Relaxed structures from a DFT study of these cases:
- an N vacancy with added H near the interface of SiO2 on GaN(1-100)
- an N vacancy near the interface of SiO2 on GaN(1-100)

They can include metastable forms and reference structures, such as a clean host or a free molecule. Learned potentials proposed many of the starting structures, and made any amorphous part.

A periodic cell (Ga80H5N79O70Si35), relaxed in r2SCAN:
269
Lattice="12.7344 0 0 0 10.3688 0 -0.7418 0.9081 25.2844" pbc="T T T"
Ga 10.882 2.746 0.622
N 10.852 4.726 0.592
N 4.561 4.847 0.593
Ga 1.376 8.071 0.598
N 10.834 9.906 0.647
N 1.444 10.06 0.573
Ga 1.38 2.823 0.655
N 7.698 4.636 0.718
N 1.361 4.777 0.651
Ga 7.727 8.03 0.674
Ga 10.923 7.953 0.655
Ga 4.532 8.062 0.737
Ga 4.579 2.897 0.772
N 4.606 10.024 0.789
Ga 7.714 2.716 0.932
N 7.683 9.992 0.887
Ga 12.507 0.264 1.483
Ga 2.951 5.505 1.549
Ga 12.476 5.459 1.516
N 12.502 2.212 1.564
N 2.962 2.258 1.645
Ga 6.141 5.45 1.634
Ga 9.294 5.397 1.616
N 9.323 7.342 1.623
N 2.913 7.446 1.635
N 6.136 7.39 1.643
N 12.542 7.411 1.59
Ga 9.324 0.231 1.715
Ga 2.972 0.307 1.657
N 9.377 2.172 1.729
Ga 6.129 0.284 1.805
N 6.091 2.223 1.808
Ga 12.498 2.859 3.402
N 2.951 4.846 3.391
N 12.495 4.82 3.365
Ga 12.516 8.052 3.416
N 12.51 10.011 3.359
Ga 2.949 2.891 3.464
Ga 9.349 2.854 3.517
N 6.13 4.833 3.469
N 9.319 4.804 3.453
Ga 6.139 8.034 3.481
Ga 9.331 8.012 3.455
Ga 2.93 8.061 3.462
N 2.947 10.017 3.464
N 9.332 9.965 3.517
Ga 6.128 2.885 3.578
N 6.13 9.98 3.579
Ga 1.339 0.293 4.34
Ga 1.347 5.473 4.318
Ga 10.93 5.462 4.343
Ga 4.521 0.29 4.417
Ga 7.745 0.268 4.428
Ga 10.945 0.268 4.36
N 1.346 2.246 4.353
N 4.514 2.241 4.421
N 7.748 2.223 4.425
N 10.948 2.221 4.392
Ga 4.522 5.483 4.359
Ga 7.735 5.464 4.381
N 1.347 7.424 4.382
N 4.525 7.426 4.38
N 7.736 7.407 4.39
N 10.94 7.411 4.368
Ga 1.348 2.891 6.187
Ga 4.534 2.895 6.232
Ga 7.743 2.882 6.243
Ga 10.925 2.883 6.213
N 1.353 4.843 6.16
N 4.534 4.845 6.189
N 7.735 4.833 6.208
N 10.922 4.836 6.181
Ga 1.354 8.071 6.213
Ga 4.537 8.069 6.216
Ga 7.735 8.061 6.225
Ga 10.932 8.061 6.208
N 1.349 10.026 6.181
N 4.526 10.018 6.231
N 7.737 10.011 6.248
N 10.931 10.014 6.201
Ga 2.934 0.303 7.109
Ga 6.127 0.294 7.122
Ga 9.339 0.294 7.122
Ga 12.509 0.296 7.12
N 6.136 2.247 7.124
N 9.338 2.246 7.144
N 12.508 2.248 7.127
N 2.934 2.253 7.114
Ga 2.938 5.487 7.096
Ga 6.134 5.485 7.104
Ga 9.334 5.476 7.119
Ga 12.506 5.486 7.108
N 2.945 7.438 7.138
N 6.128 7.435 7.131
N 9.339 7.428 7.119
N 12.517 7.439 7.164
Ga -0.242 2.916 8.946
Ga 2.955 2.909 8.93
Ga 6.148 2.914 8.946
N 9.334 4.849 8.946
N -0.229 4.866 8.938
N 2.941 4.859 8.928
N 6.133 4.859 8.921
N 2.945 10.036 8.938
N 6.114 10.024 8.938
Ga 9.319 2.905 8.979
Ga -0.213 8.077 9.017
Ga 2.961 8.087 8.974
Ga 6.133 8.076 8.974
Ga 9.337 8.074 8.952
N -0.226 10.033 8.962
N 9.323 10.031 8.955
N 1.358 2.252 9.832
N 4.553 2.258 9.837
Ga 1.357 5.527 9.85
Ga 4.548 5.503 9.834
N 7.745 7.432 9.843
Ga 1.38 10.664 9.845
Ga 7.7 10.688 9.83
Ga 10.903 10.681 9.84
N 7.718 2.265 9.887
N 10.919 2.26 9.895
Ga 7.738 5.474 9.88
Ga 10.904 5.498 9.905
N 4.529 7.456 9.927
N 10.912 7.457 9.909
Ga 4.534 10.672 9.858
N 1.411 7.475 9.965
Ga 4.563 2.928 11.638
Ga 1.403 2.983 11.596
N 4.534 4.879 11.64
Ga 7.775 8.088 11.649
N 7.67 10.052 11.624
Ga 7.683 2.934 11.738
Ga 10.895 2.993 11.708
N 7.687 4.834 11.661
N 1.37 4.922 11.672
N 10.925 4.886 11.704
N 1.373 10.008 11.719
N 4.489 10.039 11.671
N 10.926 10.028 11.716
Ga 4.552 8.102 11.779
Ga 10.89 8.054 11.761
Ga 1.439 8.072 11.856
Ga -0.22 10.772 12.322
N 9.32 2.235 12.55
N 2.954 2.307 12.5
O -0.187 7.373 12.46
Ga 9.259 10.687 12.536
N -0.172 2.267 12.568
Ga -0.252 5.429 12.644
Ga 6.144 5.445 12.595
Ga 2.976 5.492 12.607
N 6.196 7.41 12.567
Ga 6.101 10.63 12.62
N 6.089 2.216 12.712
N 9.309 7.665 12.734
Ga 2.965 10.704 12.691
N 3.019 7.46 13.026
Ga 9.219 5.313 13.13
H 9.316 2.53 13.53
H 11.329 6.37 14.044
Si 2.932 2.956 14.141
O 2.923 4.542 14.125
O 5.886 9.618 14.128
Si 0.06 2.825 14.222
O -0.172 4.401 14.194
O 6.005 4.502 14.159
Si 6.219 8.053 14.205
O 8.986 10.052 14.192
H 2.804 10.341 14.155
Si 5.796 2.931 14.323
Si 9.045 8.452 14.293
O 1.539 2.397 14.758
O 4.305 2.437 14.81
Si 3.488 7.559 14.821
O 5.058 7.13 14.876
O 7.662 7.797 14.878
O 11.765 1.911 15.087
O 10.249 8.159 15.315
O 6.731 2.285 15.446
Si 11.09 6.796 15.401
O 3.57 8.968 15.668
O 2.604 6.562 15.751
O -0.268 7.165 16.125
O 10.203 5.72 16.156
O 8.531 3.755 16.512
Si 11.641 2 16.702
Si 7.453 2.609 16.837
O 11.062 3.451 17.059
Si 9.835 4.478 17.076
O 8.117 1.199 17.23
O 10.716 0.807 17.253
Si 3.835 9.098 17.281
O 0.364 1.947 17.384
Si 2.701 6.37 17.377
Si -0.032 7.453 17.698
O 2.684 10.145 17.742
O 3.319 4.967 17.888
O 3.658 7.585 17.866
O 0.271 9.031 17.895
O 5.226 9.589 17.975
O 6.562 3.139 18.076
O 1.234 6.511 18.056
Si 9.373 0.861 18.157
O 11.379 7.087 18.527
O 9.62 5.05 18.561
Si 1.451 9.766 18.718
O 9.141 9.815 18.838
Si 0.642 2.182 18.968
O 9.524 2.08 19.233
O 1.819 3.225 19.167
Si 3.168 4.07 19.24
Si 10.158 6.38 19.302
O 4.384 3.041 19.419
O 0.994 0.708 19.538
Si 5.939 2.649 19.488
O 8.883 7.35 19.467
Si 5.625 9.913 19.54
O 6.131 1.067 19.637
O 12.07 2.775 19.698
O 1.996 8.658 19.738
Si 8.524 8.84 19.959
O 6.905 9.021 20.045
Si 10.687 2.268 20.357
O 4.295 9.793 20.488
O 3.096 4.999 20.559
O 10.741 5.884 20.721
O 6.642 3.289 20.808
O 10.948 0.793 20.915
Si 3.061 8.813 20.934
O 5.603 5.626 21.158
O 3.811 7.439 21.202
O 9.359 9.108 21.339
O 8.344 5.186 21.387
O 10.23 3.344 21.462
Si 4.035 5.899 21.5
Si 6.828 4.671 21.624
Si 9.916 4.909 21.704
O 12.056 8.934 21.811
Si 10.714 9.866 21.84
O 2.084 9.205 22.146
Si 0.597 9.298 22.787
O 3.58 5.683 23.06
O 0.311 10.886 23.086
O 6.697 4.667 23.242
O 10.404 5.354 23.19
O 10.551 10.444 23.334
O 2.617 0.931 23.817
O 8.212 11.05 23.805
O 5.423 11.087 23.86
O 8.298 6.61 23.98
O 5.643 6.843 24.109
Si 1.078 1.314 24.234
O 0.574 8.442 24.152
Si 9.736 1.053 24.291
O 0.76 2.877 24.334
Si 6.91 5.879 24.279
Si 9.878 6.407 24.294
Si 4.048 6.597 24.314
O 10.063 2.622 24.381
O 10.474 7.876 24.406
H 7.058 8.747 24.45
Si 6.858 1.172 24.529
Si 4.025 1.325 24.472
O 4.086 2.919 24.514
O 3.458 8.07 24.46
O 6.964 2.74 24.664
H 0.622 6.038 24.973

A periodic cell (Ga80H5N79O70Si35, charge -4), relaxed in r2SCAN:
269
Lattice="12.7344 0 0 0 10.3688 0 -0.7418 0.9081 25.2844" pbc="T T T"
N 10.872 4.723 0.338
Ga 1.395 2.814 0.64
Ga 10.896 2.755 0.559
N 1.386 4.767 0.623
N 4.564 4.883 0.592
Ga 10.915 7.951 0.624
Ga 1.375 8.063 0.633
N 10.839 9.909 0.608
N 1.478 10.05 0.556
N 7.689 4.642 0.655
Ga 7.726 8.046 0.657
Ga 4.588 2.92 0.774
Ga 4.54 8.107 0.815
N 4.624 10.059 0.785
Ga 7.73 2.729 0.912
N 7.693 10.019 0.853
Ga 12.464 5.434 1.441
Ga 12.517 0.254 1.472
N 12.505 2.204 1.523
Ga 9.329 5.383 1.519
N 2.976 2.261 1.637
Ga 2.95 5.497 1.579
Ga 6.157 5.456 1.644
N 9.317 7.334 1.576
N 6.156 7.401 1.649
N 12.522 7.39 1.556
Ga 9.34 0.233 1.701
Ga 2.985 0.313 1.675
N 9.397 2.177 1.686
N 2.915 7.442 1.653
Ga 6.149 0.297 1.813
N 6.109 2.236 1.791
N 12.491 4.789 3.308
N 12.52 9.977 3.334
Ga 12.501 2.83 3.383
N 2.962 4.819 3.402
N 9.322 4.781 3.376
Ga 9.322 7.98 3.425
Ga 12.51 8.013 3.4
Ga 9.356 2.833 3.496
Ga 2.956 2.867 3.477
N 6.136 4.812 3.461
Ga 2.934 8.036 3.489
Ga 6.15 8.015 3.498
N 9.331 9.937 3.487
N 2.965 9.992 3.465
Ga 6.138 2.866 3.583
N 6.139 9.963 3.571
Ga 10.948 0.229 4.344
Ga 1.345 0.253 4.345
N 1.349 2.207 4.338
Ga 1.337 5.43 4.313
Ga 10.924 5.419 4.305
N 10.923 7.369 4.323
Ga 7.755 0.236 4.436
Ga 4.533 0.257 4.44
N 4.528 2.208 4.423
N 7.759 2.192 4.417
N 10.948 2.183 4.366
Ga 4.534 5.449 4.383
Ga 7.749 5.427 4.372
N 1.344 7.382 4.365
N 4.539 7.394 4.388
N 7.744 7.372 4.388
Ga 1.355 2.832 6.188
Ga 10.917 2.826 6.2
N 1.354 4.786 6.158
N 4.55 4.79 6.209
N 7.729 4.781 6.205
N 10.902 4.778 6.15
Ga 1.363 8.009 6.21
Ga 4.549 8.017 6.239
Ga 7.727 8.008 6.235
Ga 10.91 8.007 6.162
N 1.366 9.966 6.177
N 4.542 9.967 6.246
N 10.924 9.96 6.175
Ga 4.541 2.84 6.253
Ga 7.74 2.83 6.252
N 7.733 9.959 6.25
N 2.941 2.185 7.116
N 9.334 2.185 7.15
N 12.501 2.183 7.098
Ga 2.943 5.424 7.115
Ga 9.326 5.411 7.119
Ga 12.489 5.415 7.088
N 2.962 7.375 7.137
N 9.333 7.363 7.108
N 12.485 7.363 7.067
Ga 9.343 10.6 7.129
Ga 12.513 10.603 7.1
N 6.143 2.189 7.156
Ga 6.14 5.423 7.15
N 6.135 7.375 7.166
Ga 2.943 10.599 7.15
Ga 6.133 10.601 7.165
Ga -0.241 2.812 8.932
Ga 2.951 2.815 8.95
N -0.263 4.758 8.916
N 2.955 4.77 8.937
Ga -0.233 8.009 8.898
Ga 9.327 8.007 8.935
N -0.225 9.954 8.913
Ga 6.134 2.83 8.995
Ga 9.31 2.818 8.995
N 6.139 4.783 8.986
N 9.305 4.766 8.958
Ga 2.973 8.001 9.002
Ga 6.119 8.003 9.029
N 2.964 9.951 8.97
N 6.13 9.956 8.986
N 9.331 9.96 8.955
N 1.348 2.139 9.799
Ga 1.341 5.431 9.825
N 10.926 7.331 9.833
N 1.317 7.358 9.759
N 4.544 2.16 9.877
N 7.716 2.199 9.95
N 10.91 2.176 9.883
Ga 4.527 5.44 9.904
Ga 7.734 5.392 9.93
Ga 10.898 5.379 9.879
N 7.757 7.349 9.874
Ga 1.35 10.545 9.909
Ga 4.535 10.558 9.946
Ga 7.727 10.61 9.867
Ga 10.955 10.593 9.863
N 4.554 7.39 10.022
Ga 1.34 2.805 11.588
N 1.329 4.759 11.609
Ga 10.903 8.026 11.598
Ga 10.935 2.786 11.722
Ga 4.499 2.863 11.671
N 10.84 4.747 11.73
N 4.522 4.81 11.702
Ga 1.69 7.897 11.674
Ga 7.8 8.022 11.67
N 1.389 9.863 11.689
N 10.971 9.924 11.654
N 7.733 9.969 11.672
Ga 7.678 2.832 11.813
N 7.744 4.771 11.796
N 4.556 9.931 11.78
Ga 4.582 7.985 12.024
N 2.909 2.178 12.508
Ga 9.371 10.577 12.514
N -0.198 2.119 12.575
N 9.318 2.135 12.604
Ga -0.229 5.206 12.585
O 12.346 7.152 12.632
N 9.408 7.407 12.624
Ga 6.096 5.404 12.682
Ga 2.907 5.662 12.673
N 6.388 7.331 12.742
Ga 2.914 10.542 12.718
Ga 6.151 10.526 12.7
N 6.061 2.136 12.75
Ga 9.318 5.426 12.766
Ga -0.154 10.286 12.954
H 9.384 2.386 13.592
N 3.725 7.187 13.551
H 12.088 7.394 13.561
Si 2.802 2.91 14.101
O 2.692 4.483 14.053
O 9.381 9.81 14.142
Si -0.021 2.76 14.17
O -0.277 4.354 14.192
O 5.982 4.416 14.219
Si 9.476 8.21 14.204
O 6.304 9.552 14.25
H 2.875 10.203 14.209
Si 5.693 2.853 14.331
Si 6.642 7.984 14.38
O 9.324 5.023 14.57
O 1.437 2.317 14.768
O 4.183 2.454 14.815
O 10.932 7.847 14.814
O 8.145 7.678 14.948
O 11.58 2.015 15.067
Si 4.128 7.318 15.168
O 5.741 7.131 15.407
O 6.549 2.132 15.484
Si 11.919 9.145 15.501
O 3.965 8.802 15.898
Si 9.221 4.75 16.141
O 3.319 6.252 16.096
O 0.312 7.973 16.074
Si 11.338 2.447 16.589
O 10.305 3.651 16.626
O 7.798 4.116 16.581
Si 7.186 2.664 16.851
O 8.229 1.482 17.145
O 9.439 5.948 17.211
O -0.007 2.932 17.258
O 10.795 1.22 17.489
Si 3.821 9.137 17.453
O 2.591 10.208 17.51
Si 2.881 6.327 17.633
Si 0.213 7.531 17.621
O 1.277 6.323 17.865
O 6.224 2.808 18.136
Si 9.358 1.134 18.203
O 11.518 7.054 18.176
O 3.433 7.743 18.205
O 3.535 5.077 18.427
O 5.08 9.665 18.359
Si 10.082 6.48 18.585
O 0.54 8.812 18.556
Si 1.512 10.071 18.709
Si 0.36 2.592 18.787
O 9.113 10.044 18.778
O 0.665 1.029 18.948
O 1.62 3.459 19.196
O 9.017 7.54 19.162
O 9.322 2.242 19.391
O 4.09 2.697 19.524
Si 3.088 3.956 19.501
Si 5.69 2.497 19.617
O 11.878 3.017 19.75
Si 8.648 8.935 19.835
O 10.325 5.494 19.872
Si 5.665 9.806 19.881
O 2.428 9.812 19.992
O 6.026 1 20.09
O 7.051 8.991 20.078
Si 10.552 2.422 20.437
O 6.322 3.467 20.748
O 3.159 7.222 20.806
O 10.942 0.945 20.937
O 3.086 4.605 20.972
Si 3.081 8.822 21.057
O 4.64 9.319 21.055
O 8.089 5.357 21.153
O 5.395 5.884 21.181
O 9.485 9.139 21.213
Si 9.688 5.075 21.308
O 10.019 3.496 21.516
Si 6.602 4.844 21.535
Si 3.796 5.933 21.52
O 12.088 8.987 21.763
Si 10.769 9.949 21.79
O 2.06 8.946 22.284
O 10.317 5.812 22.634
Si 0.574 9.236 22.839
O 6.582 4.715 23.146
O 3.42 5.924 23.096
O 0.367 10.843 23.082
O 10.57 10.474 23.29
O 2.658 0.926 23.777
O 8.231 6.593 23.85
O 5.44 11.132 23.836
O 8.22 11.069 23.768
Si 9.839 6.49 24.054
O 5.609 6.881 24.081
Si 1.12 1.295 24.231
Si 6.855 5.887 24.229
O 0.449 8.396 24.197
Si 9.748 1.062 24.266
O 10.089 2.626 24.318
O 0.791 2.856 24.308
O 10.359 7.97 24.302
Si 4.023 6.704 24.367
H 7.028 8.769 24.428
Si 6.876 1.208 24.507
Si 4.044 1.347 24.47
O 4.079 2.945 24.501
O 3.483 8.191 24.505
O 6.99 2.782 24.615
H 0.675 6.037 24.949

A periodic cell (Ga80H5N79O70Si35, charge -3, net moment 1 μB), relaxed in r2SCAN:
269
Lattice="12.7344 0 0 0 10.3688 0 -0.7418 0.9081 25.2844" pbc="T T T"
N 10.88 4.711 0.392
Ga 10.899 2.738 0.579
N 1.39 4.759 0.643
N 4.572 4.86 0.609
Ga 10.923 7.94 0.635
Ga 1.386 8.053 0.61
N 10.843 9.896 0.615
N 1.467 10.043 0.569
Ga 1.397 2.806 0.663
N 7.704 4.624 0.674
Ga 7.73 8.028 0.67
Ga 4.591 2.901 0.79
Ga 4.543 8.08 0.798
N 4.621 10.036 0.797
Ga 7.731 2.712 0.931
N 7.693 9.998 0.871
Ga 12.516 0.244 1.483
N 12.507 2.195 1.544
Ga 9.331 5.373 1.544
Ga 12.475 5.429 1.465
Ga 2.959 5.489 1.587
N 9.327 7.322 1.593
N 12.538 7.385 1.561
Ga 9.342 0.22 1.708
Ga 2.983 0.296 1.681
N 2.978 2.246 1.654
N 9.4 2.164 1.704
Ga 6.165 5.441 1.651
N 2.918 7.433 1.654
N 6.154 7.385 1.655
Ga 6.145 0.281 1.821
N 6.11 2.219 1.809
N 12.495 4.788 3.327
N 12.517 9.975 3.346
Ga 12.503 2.828 3.401
N 2.966 4.814 3.412
N 9.333 4.779 3.398
Ga 9.328 7.978 3.443
Ga 12.517 8.011 3.409
Ga 9.362 2.829 3.511
Ga 2.959 2.86 3.49
N 6.146 4.807 3.472
Ga 2.934 8.03 3.494
Ga 6.144 8.008 3.505
N 9.334 9.935 3.498
N 2.959 9.987 3.475
Ga 6.142 2.86 3.596
N 6.136 9.957 3.582
Ga 1.343 5.43 4.329
Ga 10.933 5.423 4.333
N 10.932 7.372 4.341
Ga 1.342 0.25 4.359
Ga 7.754 0.236 4.44
Ga 10.949 0.229 4.362
Ga 4.529 0.252 4.449
N 1.35 2.205 4.351
N 4.531 2.205 4.433
N 7.765 2.193 4.428
N 10.952 2.185 4.385
Ga 4.541 5.447 4.391
Ga 7.757 5.428 4.387
N 1.346 7.381 4.379
N 4.535 7.392 4.401
N 7.74 7.372 4.389
Ga 1.355 2.831 6.204
Ga 10.927 2.836 6.222
N 1.358 4.785 6.166
N 4.562 4.792 6.212
N 7.748 4.79 6.217
N 10.917 4.788 6.174
Ga 1.355 8.009 6.231
Ga 7.719 8.017 6.238
Ga 10.914 8.012 6.192
N 1.352 9.967 6.188
N 10.922 9.967 6.189
Ga 4.546 2.84 6.263
Ga 7.753 2.84 6.264
Ga 4.534 8.015 6.261
N 4.533 9.966 6.253
N 7.731 9.968 6.25
N 2.945 2.179 7.115
N 12.507 2.187 7.12
Ga 2.951 5.426 7.117
Ga 12.504 5.423 7.127
N 9.318 7.381 7.1
N 12.492 7.37 7.107
Ga 9.337 10.618 7.136
Ga 12.506 10.603 7.133
N 6.153 2.196 7.154
N 9.344 2.204 7.164
Ga 6.155 5.43 7.156
Ga 9.344 5.433 7.15
N 2.946 7.376 7.163
N 6.128 7.381 7.173
Ga 2.93 10.594 7.156
Ga 6.129 10.607 7.162
N 2.982 4.759 8.92
Ga 9.307 8.036 8.941
N -0.258 9.953 8.944
Ga -0.225 2.831 8.96
Ga 2.955 2.807 8.952
Ga 6.157 2.844 8.994
Ga 9.336 2.86 9.014
N -0.231 4.776 8.951
N 6.179 4.796 8.988
N 9.345 4.8 8.987
Ga -0.262 7.994 8.967
Ga 6.106 8.01 9.04
N 2.94 9.936 8.97
N 6.12 9.962 8.976
N 9.311 9.997 8.954
Ga 2.922 7.99 9.055
N 1.363 2.104 9.799
N 10.848 7.378 9.819
N 4.561 2.159 9.853
N 7.736 2.23 9.949
N 10.929 2.247 9.921
Ga 1.385 5.405 9.862
Ga 4.551 5.417 9.886
Ga 7.776 5.431 9.947
N 1.317 7.335 9.871
N 7.739 7.383 9.889
Ga 1.339 10.509 9.917
Ga 4.519 10.563 9.915
Ga 7.711 10.637 9.869
Ga 10.91 10.656 9.871
Ga 10.939 5.448 9.95
N 4.518 7.367 10.006
Ga 1.431 2.763 11.59
N 1.528 4.664 11.603
Ga 4.552 2.823 11.659
N 4.618 4.77 11.678
Ga 7.825 8.054 11.695
Ga 11.062 8.107 11.684
N 1.331 9.816 11.713
N 4.522 9.914 11.725
N 7.696 10.003 11.666
N 10.852 10.084 11.672
Ga 7.734 2.894 11.807
Ga 11.004 2.915 11.778
N 7.854 4.834 11.817
N 11.031 4.879 11.817
Ga 0.773 7.808 11.809
Ga 4.562 7.978 11.919
N 2.982 2.104 12.509
Ga 9.289 10.683 12.55
N -0.133 2.08 12.579
N 9.36 2.246 12.633
Ga -0.241 10.45 12.639
N 6.117 2.147 12.717
Ga 3.014 5.433 12.67
Ga 6.182 5.398 12.656
Ga 0.111 5.489 12.738
N 6.306 7.344 12.67
N 9.412 7.524 12.73
Ga 2.893 10.454 12.694
Ga 6.106 10.542 12.656
Ga 9.471 5.535 12.817
N 3.396 7.234 13.276
H 9.369 2.519 13.617
H 11.867 6.929 13.8
Si 2.92 2.782 14.124
O 2.897 4.367 14.125
Si 0.09 2.718 14.184
O -0.125 4.292 14.177
O 6.003 4.421 14.192
O -0.238 9.397 14.191
O 6.065 9.559 14.202
O 9.12 9.925 14.171
H 2.832 10.179 14.184
Si 5.775 2.846 14.309
Si 6.398 7.992 14.308
Si 9.21 8.335 14.32
O 9.482 5.116 14.624
O 1.539 2.224 14.773
O 4.31 2.316 14.816
Si 11.936 8.022 14.79
O 11.711 1.882 15.036
Si 3.777 7.391 14.951
O 7.856 7.711 14.952
O 5.375 7.104 15.186
O 6.723 2.214 15.432
O 10.412 8.055 15.355
O 3.718 8.869 15.732
O 2.943 6.406 15.957
O 0.044 7.364 15.996
Si 9.413 4.744 16.173
Si 11.401 2.287 16.553
O 10.393 3.512 16.551
O 7.954 4.19 16.606
Si 7.296 2.748 16.828
O 8.246 1.502 17.171
O 0.044 2.739 17.263
O 9.774 5.862 17.295
Si 3.941 9.172 17.3
O 10.803 1.039 17.397
Si 2.848 6.451 17.569
Si 0.125 7.624 17.576
O 0.413 9.217 17.691
O 2.847 10.322 17.674
O 5.328 9.658 18.028
O 6.286 2.962 18.067
O 1.318 6.644 18.083
O 3.678 7.755 18.064
Si 9.387 1.074 18.178
O 3.5 5.146 18.274
O 11.541 7.339 18.453
Si 1.499 10.056 18.521
Si 10.166 6.532 18.697
Si 0.448 2.563 18.807
O 9.072 10.005 18.777
O 0.897 1.05 19.099
O 1.633 3.566 19.113
O 8.944 7.479 19.173
O 9.434 2.214 19.335
O 4.125 2.771 19.376
Si 3.122 4.03 19.38
Si 5.721 2.558 19.511
Si 5.664 9.851 19.621
O 1.878 9.092 19.735
O 11.959 2.969 19.764
Si 8.592 8.899 19.834
O 6.054 1.03 19.872
O 10.436 5.552 19.98
O 6.983 8.999 20.063
Si 10.621 2.377 20.424
O 4.373 9.523 20.572
O 6.341 3.438 20.73
O 10.965 0.889 20.919
O 3.172 4.614 20.88
O 3.277 7.197 20.87
Si 2.955 8.764 20.861
O 8.162 5.288 21.175
O 5.482 5.859 21.212
O 9.465 9.102 21.201
Si 9.76 5.032 21.359
O 10.089 3.447 21.507
Si 6.668 4.793 21.543
Si 3.883 5.886 21.534
O 12.094 8.968 21.773
Si 10.758 9.906 21.782
O 2.108 9.107 22.186
O 10.354 5.732 22.721
Si 0.614 9.274 22.797
O 3.474 5.828 23.105
O 0.344 10.866 23.087
O 6.647 4.679 23.16
O 10.546 10.451 23.279
O 2.642 0.926 23.806
O 8.214 11.055 23.785
O 8.258 6.588 23.888
O 5.433 11.107 23.852
Si 9.863 6.464 24.099
O 5.628 6.843 24.097
Si 1.103 1.299 24.243
Si 6.884 5.861 24.24
O 0.546 8.418 24.156
Si 9.746 1.046 24.266
O 10.087 2.611 24.336
O 0.779 2.861 24.331
O 10.407 7.939 24.331
Si 4.039 6.654 24.367
H 7.035 8.749 24.442
Si 6.868 1.187 24.523
Si 4.037 1.331 24.483
O 4.086 2.928 24.519
O 3.487 8.139 24.497
O 6.978 2.759 24.641
H 0.678 6.018 24.966
